formula & space group & theory & energy of formation [eV per atom] \\
\hline
cesium rubidium gold bromide Cs$_{2}$Rb$_{2}$AuBr$_{3}$ & Cmmm & GGA-PBEsol & -1.42 \\